Simulation summary

| formula | system | theory | remark | result |
|---|---|---|---|---|
| (-111)-oriented monoclinic HfO<sub>2</sub> after surface hydroxylation (2.3 × 10¹⁴ terminal and 2.3 × 10¹⁴ bridging OH groups/cm²) | C atom (in C5O5W; bonded to O and W; C-O 1.14 Å, C-W 2.07 Å; one of 4 alike) of the adsorbed product of the step W(CO)6 → W(CO)5* + CO, 0.76 nm⁻² coverage | r2SCAN on r2SCAN+rVV10 geometries | the product may have lower forms | ground-state Bader charge of C 0.87 e; Q<sub>Bader</sub> of C (final state, incl. core-hole charge) 0.35 e; Bader electrons gained by the adsorbate upon core-hole creation (overestimates the charge transfer) 0.16; max–min spread in initial-state C 1s chemical shifts among like atoms 0.07 eV |
| bare Ge(100) in the p(2×2) buckled-dimer reconstruction | C atom (bonded to 2 C and Co, and to Ge of the surface) of intact adsorbed dicobalt hexacarbonyl tert-butylacetylene, 0.78 nm⁻² coverage | r2SCAN on r2SCAN+rVV10 geometries | partly dissociated, with a bond stretched by over 18% | ground-state Bader charge of C -0.39 e; Q<sub>Bader</sub> of C (final state, incl. core-hole charge) -1.21 e; Bader electrons gained by the adsorbate upon core-hole creation (overestimates the charge transfer) 0.51 |
| α-cristobalite SiO2(101) with 4.9 single silanols per nm² | C atom (in C6H17N3Zr; bonded to 3 H and N; one of 5 alike) of the adsorbed product of the step O-Zr(NMe2)3* + H → O-Zr(NMe2)2(NMeCH2)* + H2 (earlier: Zr(NMe2)4 binds at O-H and loses NMe2 as HNMe2), coverage 0.61 per nm² | r2SCAN on r2SCAN+rVV10 geometries | the product may have lower forms | ground-state Bader charge of C 0.33 e; Q<sub>Bader</sub> of C (final state, incl. core-hole charge) -0.79 e; Bader electrons gained by the adsorbate upon core-hole creation (overestimates the charge transfer) 0.07; max–min spread in initial-state C 1s chemical shifts among like atoms 0.34 eV |
| 4H-CSi | Al-O pair (Al<sub>Si</sub>–O<sub>C</sub>), 4H structure, charge state -1, at the silicon site coordinated by 4 C at 1.88 to 1.89 Å and the carbon site coordinated by 4 Si at 1.88 to 1.90 Å | r2SCAN | - | Bader effective charge of an individual C atom at a distance of 3.7 Å from the defect center -2.79 e; Bader effective charge of an individual Si atom at a distance of 3.7 Å from the defect center 2.74 e; Bader effective charge of an individual C atom at a distance of 3.8 Å from the defect center -2.74 e |
| (2×2)-O_hcp/Ru(0001) at θ_O = 0.25 | C atom (bonded to 3 H and C) of intact adsorbed BuPO3H2, 0.57 nm⁻² coverage | r2SCAN on r2SCAN+rVV10 geometries | - | ground-state Bader charge of C 0.07 e; Q<sub>Bader</sub> of C (final state, incl. core-hole charge) -1.11 e; Bader electrons gained by the adsorbate upon core-hole creation (overestimates the charge transfer) 0.18 |
| bare Co(0001) surface | C atom (bonded to H, 2 C and Mo; C-C 1.40 to 1.42 Å, C-Mo 2.35 Å; one of 6 alike) of intact adsorbed Mo(C6H6)2, 1.19 nm⁻² coverage | r2SCAN on r2SCAN+rVV10 geometries | partly dissociated, with a bond stretched by over 18% | ground-state Bader charge of C -0.17 e; Q<sub>Bader</sub> of C (final state, incl. core-hole charge) -1.30 e; Bader electrons gained by the adsorbate upon core-hole creation (overestimates the charge transfer) 0.88; max–min spread in initial-state C 1s chemical shifts among like atoms 0.15 eV |
| bare anatase TiO2(101) | C atom (bonded to H, O and 2 C) of intact adsorbed AlMe2(OiPr), coverage 0.86 per nm² | r2SCAN on r2SCAN+rVV10 geometries | - | ground-state Bader charge of C 0.51 e; Q<sub>Bader</sub> of C (final state, incl. core-hole charge) -0.61 e; Bader electrons gained by the adsorbate upon core-hole creation (overestimates the charge transfer) 0.16 |
| bare Rh(111) | C atom (in C2H6Al; bonded to 3 H and Al) of the adsorbed product of the step AlMe3 → AlMe2* + Me*, coverage 1.01 per nm² | r2SCAN on r2SCAN+rVV10 geometries | the product may have lower forms | ground-state Bader charge of C -0.72 e; Q<sub>Bader</sub> of C (final state, incl. core-hole charge) -1.35 e; Bader electrons gained by the adsorbate upon core-hole creation (overestimates the charge transfer) 0.60 |